Computed values

Task: estimate the PBE0-D3(BJ)/SMD//B3LYP-D4 result for the aqueous Si-Si bond oxidation reaction Si(SiH3)F2-SiH3 + H2O2 (cluster model of silicon) (no additional explicit waters, 1 M etchant, concerted oxidation) (remark: this method missed its lab check).
Answer: ΔGRC relative to isolated reactants (T = 25 °C) 26.7 kJ/mol and free energy of the product complex with respect to the isolated reactants at 25 °C -506.3 kJ/mol

Task: estimate the r2SCAN-D4/SMD//B3LYP-D4 result for OH⁻-mediated Si–O bond scission in aqueous Si(CH2CH2CF3)(CH3)2-OSiH3 (a molecular model of a silylated oxide or low-dielectric-constant film) (3 additional explicit water molecules, 1 M etchant, associative mechanism) (remark: this method missed its lab check).
Answer: ΔGRC relative to isolated reactants (T = 25 °C) 30.6 kJ/mol, Gibbs free energy of the first transition state (Si-O bond formation) relative to the separated reactants at 25 °C 70.1 kJ/mol, ΔGIM relative to the sum of the isolated reactants (adduct intermediate, T = 25 °C) 65.6 kJ/mol, ΔG‡(TS2) with respect to the separated reactants for Si–O bond scission at 25 °C 70.9 kJ/mol and free energy of the product complex with respect to the isolated reactants at 25 °C -2.5 kJ/mol

Task: estimate the PBE0-D3(BJ)/SMD//B3LYP-D4 result for hydrated HF2⁻ cleaving the Ge-Ge bond of Ge(OGeH3)(GeH3)2-GeH3, a cluster model of Ge under its native oxide (1 M etchant, +3 explicit H2O, direct reaction, no adduct formed) (remark: this method missed its lab check).
Answer: ΔGRC relative to isolated reactants (T = 25 °C) 24.3 kJ/mol, free energy ΔG at 25 °C of the first activated complex, in which Ge-F forms as Ge-Ge breaks, taking the separated reactants as zero 128.0 kJ/mol, Gibbs free energy change from the separated reactants to the bond-cleaved intermediate bearing a new group on the central atom at 25 °C 115.8 kJ/mol, relative Gibbs energy of TS2 (hydrogen transfer, 25 °C, separated reactants as zero) 128.2 kJ/mol and free energy of the product complex with respect to the isolated reactants at 25 °C 42.5 kJ/mol

Q: What does LC-ωPBE-D3(BJ)/SMD//B3LYP-D4 give for Si-H bond scission in SiH2(SiH3)-H by F⁻ and NH4⁺ in aqueous solution (model of silicon) (3 extra explicit H2O, [preassociated etchant] = 1 M, associative mechanism) (remark: this method missed its lab check)?
A: The ΔGRC relative to isolated reactants (T = 25 °C) is 29.2 kJ/mol, the Gibbs free energy of the first transition state (Si-F bond formation) relative to the separated reactants at 25 °C is 67.0 kJ/mol, the ΔGIM relative to the sum of the isolated reactants (adduct intermediate, T = 25 °C) is 65.6 kJ/mol, the relative Gibbs energy of TS2 (Si-H cleavage and H transfer, 25 °C, separated reactants = 0) is 97.4 kJ/mol and the free energy of the product complex with respect to the isolated reactants at 25 °C is -12.5 kJ/mol.

Task: estimate the ωB97M-V/C-PCM//B3LYP-D4 result for H2O2/HF oxidation of the Ge-H bond in the SiGe cluster model Ge(SiH3)3-H, in water (3 extra waters included explicitly, relative to the preassociated etchant at 1 M, single-step oxidation path) (remark: this method missed its lab check).
Answer: ΔGRC relative to isolated reactants (T = 25 °C) 40.9 kJ/mol and free energy of the product complex with respect to the isolated reactants at 25 °C -330.0 kJ/mol

Task: estimate the PBE0-D3(BJ)/SMD//B3LYP-D4 result for the aqueous cleavage of the Si-O bond of Si(OSiH3)2(OH)-OH (a cluster model of SiO2) by two HF (3 further explicit waters, etchant at 1 mol/L, its parts already together, associative path) (remark: this method missed its lab check).
Answer: ΔGRC relative to isolated reactants (T = 25 °C) 22.6 kJ/mol, ΔG‡(TS1) vs. separated reactants (Si–F formation + H transfer, 25 °C) 65.2 kJ/mol, Gibbs free energy at 25 °C of adduct intermediate Int1 referenced to the infinitely separated reactants 46.7 kJ/mol, ΔG of the second intermediate vs. separated reactants (adduct, 25 °C) 33.2 kJ/mol, G(TS3, Si-O breaking) − ΣG(isolated reactants) at 25 °C 42.8 kJ/mol and free energy of the product complex with respect to the isolated reactants at 25 °C 6.4 kJ/mol

Q: What does ωB97M-V/C-PCM//B3LYP-D4 give for Si-N bond breaking by aqueous N(CH3)4⁺/OH⁻ etchant in the Si nitride model cluster Si(NHSiH3)2(NH2)-NH2 (3 extra explicit H2O, [preassociated etchant] = 1 M, associative mechanism) (remark: this method missed its lab check)?
A: The ΔGRC relative to isolated reactants (T = 25 °C) is 30.9 kJ/mol, the Gibbs free energy of the first transition state (Si-O bond formation) relative to the separated reactants at 25 °C is 51.7 kJ/mol, the Gibbs free energy at 25 °C of adduct intermediate Int1 referenced to the infinitely separated reactants is 21.1 kJ/mol, the ΔG of the second intermediate vs. separated reactants (adduct, 25 °C) is 14.3 kJ/mol, the G(TS3, Si-N breaking) − ΣG(isolated reactants) at 25 °C is 11.5 kJ/mol and the free energy of the product complex with respect to the isolated reactants at 25 °C is -51.4 kJ/mol.

Q: What does ωB97M-V/SMD//B3LYP-D4 give for the rupture of the Si–H bond in SiH2(OH)-H on reaction with F⁻ in aqueous medium (3 additional explicit water molecules, 1 M etchant, associative mechanism) (remark: this method missed its lab check)?
A: The ΔGRC relative to isolated reactants (T = 25 °C) is 19.3 kJ/mol, the Gibbs free energy of the first transition state (Si-F bond formation) relative to the separated reactants at 25 °C is 40.9 kJ/mol, the Gibbs free energy at 25 °C of adduct intermediate Int1 referenced to the infinitely separated reactants is 30.7 kJ/mol, the relative Gibbs energy ΔG of INT2 (bond cleaved, incoming group bound to the central atom, 25 °C, separated reactants as zero) is 79.3 kJ/mol, the ΔG(separated reactants → H-transfer TS3) at 25 °C is 85.5 kJ/mol and the free energy of the product complex with respect to the isolated reactants at 25 °C is -47.2 kJ/mol.

Q: What does ωB97M-V/SMD//B3LYP-D4 give for cleavage of Si-O in Si(OH)3-OB(OH)2 (cluster model for borosilicate glass) by 2 × HF, in water (3 extra explicit H2O, [preassociated etchant] = 1 M, associative mechanism) (remark: this method missed its lab check)?
A: The ΔGRC relative to isolated reactants (T = 25 °C) is 22.5 kJ/mol, the ΔG(separated reactants → TS1) for Si-F formation with 3 H transfers at 25 °C is 58.3 kJ/mol, the Gibbs free energy at 25 °C of adduct intermediate Int1 referenced to the infinitely separated reactants is 34.8 kJ/mol, the ΔG of the second intermediate vs. separated reactants (adduct, 25 °C) is 29.3 kJ/mol, the G(TS3, Si-O breaking) − ΣG(isolated reactants) at 25 °C is 36.1 kJ/mol and the free energy of the product complex with respect to the isolated reactants at 25 °C is 8.2 kJ/mol.

Q: What does LC-ωPBE-D3(BJ)/SMD//B3LYP-D4 give for aqueous-phase Ti–O bond breaking by the HF2⁻ anion in titanium silicate modeled by the Ti(OH)3-OSi(OH)3 cluster (explicit solvation by 3 further H2O, 1 mol dm⁻³ etchant, mechanism in which the metal first coordinates the new ligand) (remark: this method missed its lab check; includes the metal's uptake of water; the metal may hold too few waters; forms with a further bridge, which can be much lower, were left out)?
A: The ΔGRC relative to isolated reactants (T = 25 °C) is -4.3 kJ/mol, the ΔG of TS2 vs. separated reactants (Ti–F formation, 25 °C) is -18.3 kJ/mol and the ΔG(separated reactants → H-transfer TS3) at 25 °C is -29.8 kJ/mol.

Q: What does ωB97M-V/SMD//B3LYP-D4 give for NH2O⁻ attack on cluster-modeled low-k organosilicate (Si(OSiH3)(OH)2-CH3) in water with Si-C bond rupture (3 additional explicit water molecules, 1 M etchant, associative mechanism) (remark: this method missed its lab check)?
A: The ΔGRC relative to isolated reactants (T = 25 °C) is -22.3 kJ/mol, the Gibbs free energy of the first transition state (Si-O bond formation) relative to the separated reactants at 25 °C is 23.9 kJ/mol, the ΔGIM relative to the sum of the isolated reactants (adduct intermediate, T = 25 °C) is 9.4 kJ/mol, the Gibbs free energy of TS2 (Si–C bond cleavage with H transfer) relative to the separated reactants at 25 °C is 124.6 kJ/mol and the free energy of the product complex with respect to the isolated reactants at 25 °C is -98.9 kJ/mol.

Task: estimate the r2SCAN-D4/SMD//B3LYP-D4 result for the reaction in water in which H2O2 oxidizes the Si–H bond of Si(SiH3)3–H (a molecular model of silicon) (etchant conc. 1 M, single-step oxidation, 3 added explicit H₂O) (remark: this method missed its lab check).
Answer: ΔGRC relative to isolated reactants (T = 25 °C) 29.4 kJ/mol, Gibbs free energy of the transition state (Si–O and H–O formation, Si–H and O–O cleavage) relative to the separated reactants at 25 °C 105.0 kJ/mol and free energy of the product complex with respect to the isolated reactants at 25 °C -377.7 kJ/mol

Task: estimate the ωB97M-V/SMD//B3LYP-D4 result for the aqueous cleavage of the Si-Si bond of SiH3-SiH3 (a cluster model of silicon) by F⁻ (2 further explicit waters, etchant at 1 mol/L, associative path) (remark: this method missed its lab check).
Answer: ΔGRC relative to isolated reactants (T = 25 °C) 28.2 kJ/mol, Gibbs free energy of the first transition state (Si-F bond formation) relative to the separated reactants at 25 °C 42.2 kJ/mol, Gibbs free energy at 25 °C of adduct intermediate Int1 referenced to the infinitely separated reactants 37.4 kJ/mol, relative Gibbs energy ΔG of INT2 (bond cleaved, incoming group bound to the central atom, 25 °C, separated reactants as zero) 70.9 kJ/mol, ΔG(isolated reactants → IM3) at 25 °C (bond broken and new group on the center in IM3) 64.5 kJ/mol and relative Gibbs energy of TS4 (hydrogen transfer, 25 °C, separated reactants taken as zero) 64.5 kJ/mol

Task: estimate the ωB97M-V/SMD//B3LYP-D4 result for the aqueous oxidation of the Ge-Ge bond of Ge(OH)F2-GeH3 (a cluster model of germanium) by HO2⁻ (3 further explicit waters, etchant at 1 mol/L, multistep oxidation) (remark: this method missed its lab check).
Answer: ΔGRC relative to isolated reactants (T = 25 °C) -7.5 kJ/mol, free energy ΔG at 25 °C of the first activated complex, in which Ge-O forms as Ge-Ge breaks, taking the separated reactants as zero 26.7 kJ/mol, ΔG of INT relative to isolated reactants at 25 °C (bond broken, vacated site empty) -38.9 kJ/mol and free energy of the product complex with respect to the isolated reactants at 25 °C -423.7 kJ/mol

Task: estimate the LC-ωPBE-D3(BJ)/SMD//B3LYP-D4 result for Si-O bond breaking in Si(CH3)3-OSi(OH)3 by water attack aided by H3PO4 in water, as a cluster model of a silylated oxide or low-k film (1 M etchant, +3 explicit H2O, direct reaction, no adduct formed) (remark: this method missed its lab check).
Answer: ΔGRC relative to isolated reactants (T = 25 °C) 22.9 kJ/mol

Q: What does LC-ωPBE-D3(BJ)/SMD//B3LYP-D4 give for the wet-etch step in which HF and H3O⁺ in water jointly break the Ti-O bond of the TiO2 cluster model Ti(OH)3-OTi(OH)3 (route starting with metal binding of the new group, in 1 M pre-associated etchant with 3 extra explicit solvent waters) (remark: this method missed its lab check; includes the metal's uptake of water; the metal may hold too few waters; forms with a further bridge, which can be much lower, were left out)?
A: The ΔGRC relative to isolated reactants (T = 25 °C) is -35.0 kJ/mol, the ΔG‡(TS1) vs. separated reactants (Ti–F formation + H transfer, 25 °C) is -21.7 kJ/mol, the ΔG of the intermediate vs. separated reactants (bond intact, new ligand other than H2O on the metal, 25 °C) is -76.2 kJ/mol and the free energy of the product complex with respect to the isolated reactants at 25 °C is -38.5 kJ/mol.

Task: estimate the ωB97M-V/C-PCM//B3LYP-D4 result for H3PO4-mediated Si–O bond scission in the SiO2 model cluster Si(OH)2F-OSi(OH)3 in water (+1 explicit H2O, [etchant] = 1 M, associative route) (remark: this method missed its lab check).
Answer: ΔGRC relative to isolated reactants (T = 25 °C) -4.3 kJ/mol, Gibbs free energy at 25 °C of adduct intermediate Int1 referenced to the infinitely separated reactants 12.4 kJ/mol, relative Gibbs energy of TS2 (hydrogen transfer, 25 °C, separated reactants as zero) 49.2 kJ/mol, ΔG of the second intermediate vs. separated reactants (adduct, 25 °C) 49.7 kJ/mol, G(TS3, Si-O breaking) − ΣG(isolated reactants) at 25 °C 52.2 kJ/mol and free energy of the product complex with respect to the isolated reactants at 25 °C 19.9 kJ/mol

Q: What does ωB97M-V/C-PCM//B3LYP-D4 give for the aqueous cleavage of the Ge-Ge bond of GeH2(GeH3)-GeH3 (a cluster model of germanium) by OH⁻ (2 further explicit waters, etchant at 1 mol/L, direct path with no adduct) (remark: this method missed its lab check)?
A: The ΔGRC relative to isolated reactants (T = 25 °C) is 38.4 kJ/mol, the Gibbs free energy change from the separated reactants to the bond-cleaved intermediate bearing a new group on the central atom at 25 °C is 57.0 kJ/mol, the relative Gibbs energy of TS2 (hydrogen transfer, 25 °C, separated reactants as zero) is 81.0 kJ/mol and the free energy of the product complex with respect to the isolated reactants at 25 °C is 39.9 kJ/mol.

Q: What does ωB97M-V/C-PCM//B3LYP-D4 give for the aqueous cleavage of the Si-O bond of Si(OH)2F-OH by water (3 further explicit waters, in pure water, associative path) (remark: this method missed its lab check)?
A: The ΔGRC relative to isolated reactants (T = 25 °C) is 6.3 kJ/mol, the Gibbs free energy of the first transition state (Si-O bond formation) relative to the separated reactants at 25 °C is 38.4 kJ/mol, the Gibbs free energy at 25 °C of adduct intermediate Int1 referenced to the infinitely separated reactants is 37.6 kJ/mol, the ΔG‡ of TS2 (2 H transfers) measured from the separated reactants at 25 °C is 66.2 kJ/mol, the ΔG of the second intermediate vs. separated reactants (adduct, 25 °C) is 51.9 kJ/mol and the G(INT3, adduct) − G(separated reactants) at 25 °C is 33.2 kJ/mol.

Q: What does PBE0-D3(BJ)/SMD//B3LYP-D4 give for the cleavage of the Si–O bond by aqueous OH⁻ in the SiF3-OSi(OH)3 cluster model of SiO2 (2 additional explicit water molecules, 1 M etchant, associative mechanism) (remark: this method missed its lab check)?
A: The ΔGRC relative to isolated reactants (T = 25 °C) is -33.6 kJ/mol, the ΔG‡(TS1) vs. separated reactants (Si–O formation + H transfer, 25 °C) is -19.9 kJ/mol, the Gibbs free energy at 25 °C of adduct intermediate Int1 referenced to the infinitely separated reactants is -93.3 kJ/mol, the ΔG of the second intermediate vs. separated reactants (adduct, 25 °C) is -51.9 kJ/mol, the Gibbs free energy of the third transition state (Si–O cleavage with 2 H transfers) relative to the separated reactants at 25 °C is -19.5 kJ/mol and the free energy of the product complex with respect to the isolated reactants at 25 °C is -88.5 kJ/mol.

Task: estimate the ωB97M-V/C-PCM//B3LYP-D4 result for the Ge(OH)3-GeH3 germanium cluster model with its Ge-Ge bond oxidized by H2O2 and F⁻ in aqueous solution (microsolvated by 3 additional waters, 1 M etchant with its components preassociated, oxidation via a stepwise route) (remark: this method missed its lab check).
Answer: ΔGRC relative to isolated reactants (T = 25 °C) 2.5 kJ/mol, ΔG‡(TS1) vs. separated reactants (Ge–O formation + H transfer, 25 °C) 36.4 kJ/mol, ΔGIM relative to the sum of the isolated reactants (adduct intermediate, T = 25 °C) 32.0 kJ/mol and free energy of the product complex with respect to the isolated reactants at 25 °C -357.8 kJ/mol

Q: What does ωB97M-V/C-PCM//B3LYP-D4 give for the aqueous cleavage of the Si-N bond of Si(NH2)2-NH in the ring Si(NH2)2NH(SiH2NH)3 (a cluster model of silicon nitride) by OH⁻ (3 further explicit waters, etchant at 1 mol/L, associative path) (remark: this method missed its lab check)?
A: The ΔGRC relative to isolated reactants (T = 25 °C) is 37.6 kJ/mol, the Gibbs free energy of the first transition state (Si-O bond formation) relative to the separated reactants at 25 °C is 65.0 kJ/mol, the ΔGIM relative to the sum of the isolated reactants (adduct intermediate, T = 25 °C) is 25.6 kJ/mol, the relative Gibbs energy of TS2 (Si-N cleavage and H transfer, 25 °C, separated reactants = 0) is 83.6 kJ/mol and the free energy of the product complex with respect to the isolated reactants at 25 °C is -18.5 kJ/mol.

Task: estimate the ωB97M-V/SMD//B3LYP-D4 result for the Si-Si bond rupture of Si(OH)2-Si under attack by OH⁻ (with N(CH3)4⁺) in aqueous solution, on an edge of a ten-atom cage of silicon with H caps, as on a (100) face (cluster model) (3 extra explicit H2O, [preassociated etchant] = 1 M, associative mechanism) (remark: this method missed its lab check).
Answer: ΔGRC relative to isolated reactants (T = 25 °C) -24.9 kJ/mol, Gibbs free energy of the first transition state (Si-O bond formation) relative to the separated reactants at 25 °C 31.4 kJ/mol, Gibbs free energy at 25 °C of adduct intermediate Int1 referenced to the infinitely separated reactants -6.8 kJ/mol, relative Gibbs energy ΔG of INT2 (bond cleaved, incoming group bound to the central atom, 25 °C, separated reactants as zero) -48.7 kJ/mol, ΔG(separated reactants → H-transfer TS3) at 25 °C -34.5 kJ/mol and free energy of the product complex with respect to the isolated reactants at 25 °C -109.0 kJ/mol

Task: estimate the LC-ωPBE-D3(BJ)/SMD//B3LYP-D4 result for Si-Ge bond oxidation by H2O2 + NH3 in water (SiGe, cluster model Si(GeH3)3-GeH3) (microsolvated by 3 additional waters, 1 M etchant with its components preassociated, oxidation via a stepwise route) (remark: this method missed its lab check).
Answer: ΔGRC relative to isolated reactants (T = 25 °C) 25.5 kJ/mol, Gibbs free energy of the first transition state (Si-O bond formation) relative to the separated reactants at 25 °C 72.9 kJ/mol, ΔGIM relative to the sum of the isolated reactants (adduct intermediate, T = 25 °C) 71.2 kJ/mol, TS2 free energy at 25 °C referenced to infinitely separated reactants (Ge-O bond making, Si-Ge and O-O bond breaking) 125.6 kJ/mol and free energy of the product complex with respect to the isolated reactants at 25 °C -367.5 kJ/mol